First-principles data

Crystal & Case & Theory & Remark & Energy of molecular adsorption, with negative values meaning bound [eV] \\
\hline
non-crystalline Al2O3 with 7.2 surface OH groups per square nanometer & RuO4 adsorbed, slab cell with a surface area of 1.11 nm² & r2SCAN+rVV10 & not checked against measurements; includes a surface proton's move; one patch of a glass that a learned potential made; the slab has a lower form & -0.96 \\
SiOCH model surface of methylated a-SiO2 (2.8 Si-CH3/nm², 1.4 OH/nm²) & MoO2Cl2 adsorbed on a full inhibitor layer of butylphosphonic acid (bound by BuPO3H2 + OH* → PC4H10O3* + H2O; 0.7 per nm²), slab cell with a surface area of 1.45 nm² & r2SCAN+rVV10 & not checked against measurements; one patch of a glass that a learned potential made; the slab may have a lower form & -0.92 \\
a-Si3N4 surface bearing 4.3 NH2 groups and 4.3 NH groups per nm² & butanal adsorbed, slab cell with a surface area of 1.16 nm² & optB88-vdW//r2SCAN+rVV10 & not checked against measurements; one patch of a glass that a learned potential made; the slab has a lower form & -0.80 \\
clean ruthenium (0001) surface & (1,3-cyclohexadiene)(p-cymene)ruthenium adsorbed, slab cell with a surface area of 1.01 nm² & RPBE//r2SCAN+rVV10 & not checked against measurements; crowded by its periodic images; the adsorbed molecule has a nearly broken bond & 1.03 \\
non-crystalline HfO2 with 6.7 surface OH groups per square nanometer & dimethylbis(methylcyclopentadienyl)hafnium adsorbed on a full inhibitor layer of acetic acid (bound by AcOH + OH* → C2H3O2* + H2O; 6.7 per nm²), slab cell with a surface area of 1.19 nm² & ωB97M-V//r2SCAN+rVV10 & not checked against measurements; one patch of a glass that a learned potential made & -1.00 \\
OH-functionalized 4H-SiC(0001) with one group on each top-layer Si atom & MoF6 adsorbed, slab cell with a surface area of 0.98 nm² & r2SCAN+rVV10 & not checked against measurements; an electron probably moves on adsorption; on the hexagonally stacked one of this polytype's two terraces & -0.34 \\
amorphous TiO2 with 4.1 OH per nm² & H2 adsorbed on a full inhibitor layer of butanethiol (bound by BuSH + OH* → C4H9S* + H2O; 2.7 per nm²), 1.46 nm² cell & optB88-vdW//r2SCAN+rVV10 & r2SCAN+rVV10 missed its lab check on layers' densities and losses; one patch of a glass that a learned potential made & -0.16 \\
TiN(111) capped by 1 ML O in the next-layer N positions, with one in three O bearing H & butanethiol adsorbed, slab cell with a surface area of 0.93 nm² & rev-vdW-DF2//r2SCAN+rVV10 & not checked against measurements & -0.79 \\
bare Cu(111) & tricarbonyl(trimethylenemethane)ruthenium adsorbed on a full inhibitor layer of CF3COOH (bound by CF3COOH → C2O2F3* + ½ H2; 6.1 per nm²), less one molecule per cell,, 1.48 nm² cell & rev-vdW-DF2//r2SCAN+rVV10 & not checked against measurements & -0.53 \\
bare W(110) & HfCl4 adsorbed on a full inhibitor layer of butylamine (bound by BuNH2 → C4H10N* + ½ H2; 6.1 per nm²), 1.48 nm² cell & optB88-vdW//r2SCAN+rVV10 & not checked against measurements & -0.46 \\
monoclinic ZrO2(-111), hydroxylated (4.5 bridging OH per nm²) & MoO2Cl2 adsorbed on a full inhibitor layer of acetic acid (bound by AcOH + OH* → C2H3O2* + H2O; 4.5 per nm²), slab cell with a surface area of 1.33 nm² & ωB97M-V//r2SCAN+rVV10 & not checked against measurements; includes a rearrangement of the surface & -2.04 \\
Cu2O(100) with 5.6 bridging OH per nm² (a model of copper's native oxide) & trimethylaluminium adsorbed, 1.43 nm² cell & HSE06-D3(BJ)//r2SCAN+rVV10 & not checked against measurements & -1.50 \\